{"compound": "BaAcS2", "space_group": "R-3m", "method": "r2SCAN meta-GGA", "K0 [GPa]": 59}